First-principles data

beta′-AgMg by DFT-PBE => density 5.91 g/cm³, energy above competing phases -70 meV/atom, cohesive energy 2.26 eV/atom, states at Fermi level 0.29 per eV per atom [measured: density 6.111 g/cm³ (beta', single crystal, 77 K)]